First-principles data

lacunar spinel GaMo4Se8 by SevenNet-l3i5 (machine-learned potential) -> formation energy per atom -0.60 eV atom⁻¹
monoclinic cadmium metasilicate (CdSiO3) (No. 12) by PW91 (remark: doubtful: it includes the strain energy of another functional's geometry) -> formation energy per atom -1.80 eV atom⁻¹ [measured: CdSiO3 (monoclinic, P21/c): formation enthalpy -1189 kJ/mol (298 K)]
monoclinic magnesium metavanadate (MgV2O6) (No. 12) by PBEsol0 -> calculated widest band gap in the vicinity of the Fermi level 4.741 eV, calculated HOMO-LUMO gap 4.741 eV
cubic tin(II) fluoride (SnF2) (No. 225), (111)-oriented surface, t_film = 13.4 Å by SevenNet-l3i5 (machine-learned potential) -> surface energy γ -0.03 J/m^2
orthorhombic BiIn7Ag4 (No. 38) by PBE (remark: doubtful) -> electronic density of states near the Fermi level (within about 0.4 eV) 0.394 states/eV per atom
(111)-oriented fluorite-type cobalt disilicide surface (No. 225), t_film = 9.2 Å by PBE -> electronic density of states near the Fermi level (within about 0.2 eV) 0.694 states/eV per atom
orthorhombic NbTiSi4 (No. 22), neutral Si vacancy (VSi) (10-fold site), 36-atom supercell, referenced to the pure elements by PBE (remark: doubtful: it includes the strain energy of another functional's geometry) -> defect formation enthalpy ΔHf 2.27 eV
(100)-oriented monoclinic Mo3Ti2 surface (No. 12), t_film = 6.3 Å by PBEsol -> work function φ 3.43 eV
(110)-oriented tetragonal Al4PtCoRu2 surface (No. 123), t_film = 8.4 Å by PET-OMat-S (machine-learned potential) -> surface energy γ 1.85 J/m^2
tetragonal Sn2KBr5 (No. 140), neutral Br vacancy (VBr) (4-fold site), 32-atom simulation cell by TPSS -> net spin magnetic moment per cell 1 μ_B, largest atomic spin magnetic moment 0.118 μ_B
monoclinic VTiHf2O8 (No. 8) by SevenNet-0 (machine-learned potential) -> GH 47.67 GPa, Hill-averaged Young's modulus 129.6 GPa, highest phonon frequency at q = 0 for the cell used in the calculation 797.1 cm-1, formation energy referenced to the Cm phases of Ti3VO8 and Hf3VO8 19.42 meV/atom, VRH Poisson's ratio 0.359, longitudinal wave speed cL in a polycrystal 6.023 km s⁻¹
trigonal ordered MgS0.25Te0.75 (No. 156), neutral H interstitial defect (H_i), 32-atom simulation cell by PBE -> net spin magnetic moment per cell 1 μ_B, largest atomic spin magnetic moment 0.318 μ_B
(0001)-oriented corundum-type indium(III) oxide surface, t_film = 7.4 Å by PBE -> ionization potential 6.59 eV [measured: In2O3 (Ia-3): ionisation energy 8.15 eV]
(100)-oriented orthorhombic FeMoP surface (No. 62), t_film = 5.9 Å by MACE-MPA-0 (machine-learned potential) -> surface energy γ 2.78 J/m^2
tetragonal TlCu2Te2 (No. 139), neutral Tl antisite on the Te site (TlTe), 25-atom simulation cell by rSCAN -> electronic density of states near the Fermi level (within about 0.4 eV) 0.371 states/eV per atom
Nb3Br8 (R-3m), sheet, 2 layers by HSE06@PBE -> electron affinity χ 4.01 eV
tetragonal SnAuCu (No. 139) by LDA -> volume per atom 17.3 Å³ per atom
MgCd2SeTe2 (P3m1), (11-20) surface, 4.5 Å film by PBE -> ionization potential 5.69 eV
V (Im-3m), (311) surface, 5.0 Å film by PBE -> avg. NN distance rNN 2.325 Å, film thickness t from the outermost nuclear positions 3.947 Å, shortest nearest-neighbor distance 2.229 Å
monoclinic ordered W0.5Mo0.5O2 (No. 8) by PBE+D3(BJ) -> average interlayer spacing 4.994 Å
2H β-gallium(II) selenide, 2D sheet, 2L by HSE06 -> electron affinity χ 3.55 eV [measured: GaSe (phase not stated): electron affinity 3.35 eV]
tetragonal AlBP2 (No. 115) by PET-OMat-S (machine-learned potential) (remark: doubtful: the cell and its end members may not have kept one structure) -> formation energy referenced to the F-43m phases of AlP and BP 258.0 meV/atom
IrO2 (P42/mnm) by PBE -> lattice parameter a 4.540 Å, cell length c 3.189 Å, density 11.32 g cm⁻³, avg. NN distance rNN 1.981 Å, shortest nearest-neighbor distance 1.981 Å [measured: a = 4.498, c = 3.154 Å (tetragonal), density 11.7 g/cm³ (tetragonal, 298 K)]
cubic germanium antimonide (GeSb) (No. 225), (001)-oriented surface, t_film = 5.7 Å by MS2 (remark: doubtful: it includes the strain energy of another functional's geometry) -> surface energy γ 0.30 J/m^2